compound	symmetry	method	result
HgInUCl6	No. 163	r²SCAN+rVV10	mean net atomic charge of Hg from Bader analysis 0.12 e; mean net atomic charge of In from Bader analysis 0.87 e; mean net atomic charge of U from Bader analysis 2.47 e; mean net atomic charge of Cl from Bader analysis -0.58 e
Sc2Nb3Ge4	No. 62	r2SCAN	mean net atomic charge of Sc from Bader analysis 1.52 e; mean net atomic charge of Nb from Bader analysis 0.77 e; mean net atomic charge of Ge from Bader analysis -1.34 e
AcTiAsO2	Cmcm	r2SCAN	mean net atomic charge of Ac from Bader analysis 2.20 e; mean net atomic charge of Ti from Bader analysis 1.87 e; mean net atomic charge of As from Bader analysis -1.38 e; mean net atomic charge of O from Bader analysis -1.35 e
Sc3NiPd2	P4/mmm	r2SCAN	mean net atomic charge of Sc from Bader analysis 1.56 e; mean net atomic charge of Ni from Bader analysis -1.54 e; mean net atomic charge of Pd from Bader analysis -1.56 e
Cs3CeY2Te6	No. 12	r²SCAN+rVV10	mean net atomic charge of Cs from Bader analysis 0.76 e; mean net atomic charge of Ce from Bader analysis 1.72 e; mean net atomic charge of Y from Bader analysis 1.89 e; mean net atomic charge of Te from Bader analysis -1.29 e
BaPd(IO3)4	No. 1	r2SCAN	mean net atomic charge of Ba from Bader analysis 1.71 e; mean net atomic charge of Pd from Bader analysis 0.99 e; mean net atomic charge of I from Bader analysis 2.68 e; mean net atomic charge of O from Bader analysis -1.12 e
K8NbPbAs5	No. 15	r²SCAN+rVV10	mean net atomic charge of K from Bader analysis 0.75 e; mean net atomic charge of Nb from Bader analysis 1.30 e; mean net atomic charge of Pb from Bader analysis 0.06 e; mean net atomic charge of As from Bader analysis -1.47 e
C3H11ClNOP	P-1	r²SCAN+rVV10	mean net atomic charge of C from Bader analysis -0.65 e; mean net atomic charge of H from Bader analysis 0.20 e; mean net atomic charge of P from Bader analysis 3.22 e; mean net atomic charge of O from Bader analysis -1.53 e; mean net atomic charge of N from Bader analysis -1.18 e; mean net atomic charge of Cl from Bader analysis -0.78 e